When the gas-phase reaction Ba(iPr-amd)2 → Ba(iPr-amd) + iPr-amd (iPr-amd: N,N'-diisopropylacetamidinato) is calculated with a collision-limit estimate on r²SCAN-D4//PBE0-D3(BJ) (remark: not checked against measurements), the log10 of an upper bound on the high-pressure rate constant in s⁻¹ at 200 °C is -18.5, the log10 of an upper bound on the high-pressure rate constant in s⁻¹ at 300 °C is -11.4 and the log10 of an upper bound on the high-pressure rate constant in s⁻¹ at 400 °C is -6.4.

When a lone ruthenium atom on cobalt (0001) carrying 25% of a monolayer of oxygen is calculated with r²SCAN+rVV10 (remark: not checked against measurements; functionals disagree on its spin; the added element's arrangement is assumed), the surface migration energy by the hopping mechanism, easiest direction is 0.402 eV.

We ran r²SCAN-D4//ωB97X-D3(BJ) on the gas-phase dissociative electron attachment e⁻ + Mo(OEt) → Mo + OEt⁻ (remark: not checked against measurements) and found that its thermochemical reaction threshold ΔE(0 K) is 1.41 eV.

When an O atom (bonded to 4 In; 2.35 Å from the defect) at an O vacancy (charge 0; the missing O was bonded to 4 In; nearest metals In at 1.9 Å, In at 2.1 Å, In at 2.2 Å, In at 2.4 Å and Zn at 3.5 Å) in a-InZnO (In:Zn = 1:1) is calculated with HSE06 on r²SCAN geometries (remark: such values missed their lab check; a learned potential made the glass; it may ionize in a larger cell), the ¹⁷O quadrupole coupling constant (C_Q) is 2.47 MHz.

When an added O atom (bonded to 2 Si at 1.63 Å with an angle of 135°; 1.9 Å into the amorphous SiO2 from the interface) at an N dangling bond (backed by two Si) with O in place of the N (charge 0; 1.9 Å into the amorphous SiO2 from the interface) in a stack of nitrided SiO2 on (001) silicon is calculated with r²SCAN ΔSCF on HSE06 geometries (remark: atoms' shifts narrowly missed their lab check; one small model of the interface), the ΔBE(O 1s) vs. the interior mean of defect-free amorphous SiO2 is -0.29 eV.

When the pre-reaction adduct for gas-phase formation of SiF(OCH3)2(CH2CH2CH3) and Si(OCH3)(OSiH3)3 from Si(OCH3)3(CH2CH2CH3) and SiF(OSiH3)3 (singlet; second reactant: a molecular model of a fluoride; surface modeled: silica) is calculated with r²SCAN-D4//ωB97X-D3(BJ) (remark: not checked against measurements), the ΔH(298 K) relative to separated reactants is -33.0 kJ mol⁻¹.

We ran B2GP-PLYP-D3(BJ)//ωB97X-D3(BJ) on the gas-phase electron-impact dissociative ionization e + SnH2Br2 → SnH2Br⁺ + Br + 2e (remark: not checked against measurements) and found that its thermochemical reaction threshold ΔE(0 K) is 11.00 eV.

When Mo on Hf's site in monoclinic HfO2 (space group P21/c) (charge -2, spin 1, about C1 symmetry, nucleus: O with 3 Hf at 2.08 to 2.23 Å and 1 Mo at 2.29 Å, 2.29 Å from the atom with the most spin) is calculated with HSE (remark: this charge is never the stable one), the integrated p spin density inside the atomic PAW sphere is 0.012 electrons.

We ran r²SCAN on an In atom (neighbours O at 2.10, 2.11, 2.12, 2.19 and 2.43 Å; nearest metal Ga at 3.33 Å; 2.53 Å from the defect) at an O vacancy (charge +1; the missing O was bonded to 3 In and 1 Ga; nearest metals In at 2.1 Å, In at 2.3 Å, Ga at 2.3 Å, In at 2.5 Å and Ga at 3.4 Å) in amorphous InGaZnO4 (a-InGaZnO4) (remark: not checked against measurements; a learned potential made the glass; it may ionize in a larger cell; this method's Ga and In couplings were 30 to 70% too small in two measured radicals; the isotropic part lacks core polarization; this form is never the stable one in HSE06) and found that its a_iso(¹¹⁵In) is 724 MHz, its ¹¹⁵In A-tensor principal value (smallest by absolute value) is 722 MHz, its middle eigenvalue of the In-115 hyperfine matrix (ordered by magnitude) is 722 MHz and its ¹¹⁵In A-tensor principal value (largest by absolute value) is 727 MHz.

When Pt substituted for one Mo atom 4.6 Å beneath the Mo/Si-terminated tetragonal MoSi2(110) surface is calculated with r²SCAN+rVV10 on rescaled rev-vdW-DF2 geometries (remark: the same calculation in rev-vdW-DF2 missed its lab check on pure metals), the energy to replace one molybdenum atom with platinum using the elemental solids as reservoirs is 2.12 eV.

We ran RPBE on r²SCAN geometries on dissolved Co in MoP (space group P-6m2) (rich limits set by the pure elements or spontaneous vacancies, ignoring other compounds) (remark: the same calculation in r2SCAN missed its lab check; this route is in doubt) and found that its Mo-rich equilibrium activation enthalpy of diffusion via V_P, with its most stable site as the zero of energy is 3.46 eV and its activation energy for P-vacancy-mediated diffusion at equilibrium under P-rich conditions, referenced to the most stable site is 7.22 eV.

When the gas-phase dissociative electron attachment e⁻ + SiMe3(O2CH) → SiMe3⁻ + O2CH is calculated with r²SCAN-D4//ωB97X-D3(BJ) (remark: not checked against measurements), the thermochemical reaction threshold ΔE(0 K) is 4.26 eV.

When the gas-phase abstraction Al(CH3CH(CH3)O)(CH3)2 + OH → Al(CH3C(CH3)O)(CH3)2 + H2O is calculated with ωB97M-V//ωB97X-D3(BJ), the ΔH of reaction at 298 K is -104.0 kJ mol⁻¹, the ΔG of reaction at 100 °C and 1 bar is -108.3 kJ mol⁻¹, the ΔG of reaction at 200 °C and 1 bar is -109.6 kJ mol⁻¹, the ΔG of reaction at 300 °C and 1 bar is -110.9 kJ mol⁻¹ and the ΔG of reaction at 400 °C and 1 bar is -112.3 kJ mol⁻¹.

We ran HSE06-D3(BJ)//r²SCAN+rVV10 on the reaction NH3(g) → NH2* + H* (dissociative adsorption; NH2 goes to the Ga atom and H to the N atom) at two bonded surface atoms (bare Ga and bare N) on In0.25Ga0.75N(10-10) clean surface (1.39 nm² surface cell) (remark: not checked against measurements; one random arrangement of the alloy) and found that its pre-reaction adsorption energy, negative when bound is -1.59 eV and its reaction energy ΔE, separated reactants → product is -2.04 eV.

We ran HSE on a complex of a H interstitial and a Mg substitutional on Ga in gallium(III) phosphide (lowest-energy configuration for each charge state) (remark: it may have changed its form; not checked against measurements) and found that its change in defect formation energy at -2% biaxial strain in the (001) plane, most favorable orientation, charge state 0 is 126 meV, its change in defect formation energy at +2% biaxial strain in the (001) plane, most favorable orientation, charge state 0 is -221 meV and its change in defect formation energy at -1% strain under uniaxial stress along [110] for charge state 0, most favorable orientation is 21 meV.

When randomly placed C atoms on Si sites in NiSi (space group Pnma) (6.2 per 100 lattice sites, or 12% of the Si sites) is calculated with GGA-PBEsol, the DOS at EF is 0.31 states/(eV atom).

We ran r²SCAN on N on O's site in amorphous In-Ga-Zn oxide (In:Ga:Zn = 10:1:1) (charge +1, as N bonded to an O, with O bonded to In at 2.18 Å, In at 2.24 Å, and N bonded to Zn at 2.05 Å, In at 2.09 Å, In at 2.13 Å) (remark: a learned potential made the glass) and found that its O-N bond length is 1.482 Å, its ω_max of the defect (harmonic, host fixed) is 848 cm^-1, its Bader charge on that O atom is -0.88 e and its Bader charge on that N atom is -0.84 e.

When OH adsorbed on the Al-terminated Al3Ti(110) surface is calculated with rev-vdW-DF2, the net atoms-in-molecules (AIM) charge of the adsorbate is -0.96 e, the ΔΦ (after minus before adsorption) at one adsorbate per 1.4 nm² is -0.18 eV and the highest harmonic vibrational frequency of the adsorbate is 3572 cm^-1.

We ran scalar-relativistic CCSD(T) on a free pair of neutral molybdenum and platinum atoms (lowest-lying state found, classical elastic scattering, repulsive part of the interaction, vs. relative kinetic energy) (remark: not checked against measurements) and found that its MTCS at 100 eV is 4.95 Å², its MTCS at 300 eV is 3.34 Å², its MTCS at 1000 eV is 1.99 Å² and its MTCS at 3000 eV is 1.12 Å².

When the reaction N-AlEt2* + NH3 → N-AlEt(NH2)* + C2H6 (co-reactant's ligand exchange; following N-H* + AlEt3 → N-AlEt2* + C2H6; the grafted Al is bonded to one N and two NH2 of the surface) on β-Si3N4(0001) terminated with 6.0 NH2 and 6.0 NH groups per nm² (1.50 nm² surface cell) is calculated with r²SCAN+rVV10 (remark: this method missed its lab check on barriers; a higher saddle may lie on the way; a lower path may exist), the transition-state energy relative to the adsorbed state is 1.67 eV, the energy of the transition state above the separated reactants is 1.32 eV and the reverse activation energy from the adsorbed products is 2.57 eV.

When a free pair of neutral lithium and hafnium atoms (lowest-energy state found, classical scattering from the repulsive branch, Hf incident on Li at rest, as a function of laboratory energy) is calculated with scalar-relativistic r²SCAN (remark: not checked against measurements), the nuclear stopping cross section at 2672 eV is 409 eV Å², the nuclear stopping cross section at 8016 eV is 649 eV Å², the nuclear stopping cross section at 26719 eV is 975 eV Å² and the nuclear stopping cross section at 80157 eV is 1240 eV Å².

When electron-impact dissociative attachment of CFBr2 gas forming CBr2 and F⁻ is calculated with ωB97M-V//ωB97X-D3(BJ) (remark: not checked against measurements), the thermochemical reaction threshold ΔE(0 K) is 0.91 eV.

We ran PBE0-D3(BJ) on the gas-phase reaction SiEt4 + H2O → SiEt3(OH) + C2H6 (remark: not checked against measurements; the barrier from the reactants' complex may be much higher) and found that its enthalpy of activation at 298 K (one step, relative to separated reactants) is 197.9 kJ mol⁻¹ and its entropic term ΔS‡ of the one-step barrier at 298 K and 1 bar, measured from separated reactants is -151 J/(mol K).

We ran GGA-PBEsol on polar orthorhombic (Pca21) ZrO2 with Al on 3.12% of the cation sites and F on 1.56% of the anion sites (stress-free, one quasi-random Zr31AlO63F cell, uniform polarization reversal with the polar and spacer layers swapping roles) (remark: the same calculation in r2SCAN+rVV10 missed its lab check; another path to the same state is lower; real films switch at far lower fields) and found that its ideal coercive field from the steepest point of the switching energy profile, forward is 15.3 MV/cm and its backward intrinsic coercive field (maximum-slope estimate from the switching path) is 12.8 MV/cm.

When a N interstitial in β-gallium(III) oxide (spin-1/2 center with charge 0 and roughly C1 symmetry) is calculated with r²SCAN on HSE06 geometries, the net spin magnetization summed over all Ga sites is 0.02 electrons, the net spin magnetization summed over all N sites is 0.66 electrons and the net spin magnetization summed over all O sites is 0.32 electrons.

We ran r²SCAN on InP (F-43m) with S replacing 3.7% of the P atoms (7.3×10²⁰ cm⁻³) (neutral dopants in a periodic supercell, lattice constants fixed at the undoped r2SCAN+rVV10 values, without SOC) (remark: not checked against measurements) and found that its M_rms·V_cell for dopant scattering of electrons (q = 0.62 Å⁻¹, states 0.83 eV from Ec) is 120 eV Å³.

When the reaction [Sr(H2O)9]²⁺ + H2PO4⁻ ⇌ [Sr(H2PO4)(H2O)7]⁺ + 2 H2O in aqueous solution (ligand, in any protonation state: phosphate) is calculated with LC-ωPBE-D3(BJ)/SMD//B3LYP-D4 with no outer waters (remark: the same calculation in ωB97M-V/SMD missed its lab check; the method's mean absolute error on like measurements is 8.8 log units), the binding constant expressed as log10 K at 25 °C is 3.8.

We ran PBEsol on rescaled r²SCAN geometries on a free-standing 0.42 nm thick (0001) film of VSi2 (space group P6222) (2 atomic layers, 300 K, current along [11-20]) (remark: not checked against measurements) and found that its width-normalized ballistic conductance at ΔEF = -0.2 eV is 2.83 G₀/nm, its width-normalized ballistic conductance at ΔEF = -0.1 eV is 2.19 G₀/nm, its width-normalized ballistic conductance at ΔEF = +0.1 eV is 2.97 G₀/nm and its width-normalized ballistic conductance at ΔEF = +0.2 eV is 3.75 G₀/nm.

We ran CCSD(T)//ωB97X-D3(BJ) on the gas-phase dissociative ionization e⁻ + Rh(CO) → Rh⁺ + CO + 2 e⁻ (remark: not checked against measurements; a large triples correction; an atom's spin-orbit lowering may be too small) and found that its thermochemical reaction threshold ΔE(0 K) is 9.57 eV.

When the gas-phase reaction CH3CH2SH + Si(OCH3)(OSiH3)3 → CH3OH + Si(OSiH3)3(SCH2CH3) (second reactant: a molecular model of a methoxy group; surface modeled: silica) is calculated with PBE0-D3(BJ)//ωB97X-D3(BJ) (remark: not checked against measurements), the ΔH of reaction at 298 K is 47.8 kJ mol⁻¹.

When the gas-phase reaction HN(CH3)2 + Si(NH2)(OSiH3)3 → NH3 + Si(OSiH3)3(N(CH3)2) (second reactant: a molecular model of an amino group on oxide; surface modeled: silicon oxynitride) is calculated with ωB97M-V//ωB97X-D3(BJ) (remark: not checked against measurements; part of the path wasn't followed, so the barrier may be higher), the activation enthalpy ΔH‡ at 298 K for the singlet pathway from isolated reactants is 87.3 kJ mol⁻¹.

We ran transition-state theory on r²SCAN+rVV10 on the reaction HfCl4 → HfCl3* + Cl* at a full inhibitor layer of CF3COOH (bound by CF3COOH → C2OF3* + O* + ½ H2; 3.4 per nm²) on bare tungsten(110) (10 Pa gas pressure, 1.48 nm² cell) (remark: not checked against measurements; from a constrained structure, not a true saddle; the product can fall back, so it assumes a further step that takes 1 s; with estimated vibrations) and found that its log10 of the net turnover frequency in s⁻¹ at 150 °C, neglecting competing reactions is 4.2, its log10 of the net turnover frequency in s⁻¹ at 250 °C, neglecting competing reactions is 3.2 and its log10 of the net turnover frequency in s⁻¹ at 350 °C, neglecting competing reactions is 0.5.